Sc2CoAs2 in P6_3/mmc | DFT (r2SCAN) | per-atom electron population of the occupied Sc(3d) states 1.9 | centre of gravity of the occupied Sc 3d states with respect to the Fermi energy -2.61 eV | per-atom electron population of the occupied Co(3d) states 7.9 | centre of gravity of the occupied Co 3d states with respect to the Fermi energy -1.99 eV | per-atom electron population of the occupied As(4s) states 1.6 | centre of gravity of the occupied As 4s states with respect to the Fermi energy -11.53 eV
C2H10AlB5N2O10 in Pc | r²SCAN+rVV10 | per-atom electron population of the occupied N(2p) states 3.9 | occupied N 2p band centre relative to the VBM -6.56 eV | per-atom electron population of the occupied H(1s) states 0.6 | occupied H 1s band centre relative to the VBM -5.72 eV | per-atom electron population of the occupied Al(3p) states 0.7 | occupied Al 3p band centre relative to the VBM -3.71 eV
Ag7Al in P4/mmm | DFT (r2SCAN) | per-atom electron population of the occupied Ag(4d) states 9.8 | centre of gravity of the occupied Ag 4d states with respect to the Fermi energy -5.00 eV | per-atom electron population of the occupied Al(3p) states 2.6 | centre of gravity of the occupied Al 3p states with respect to the Fermi energy -3.53 eV
Fe2O(BO3) in Pmc21 | r²SCAN+U | per-atom electron population of the occupied Fe(3d) states 5.9 | occupied Fe 3d band centre relative to the VBM -5.32 eV | per-atom electron population of the occupied B(2p) states 1.0 | occupied B 2p band centre relative to the VBM -6.65 eV | per-atom electron population of the occupied O(2p) states 5.1 | occupied O 2p band centre relative to the VBM -4.89 eV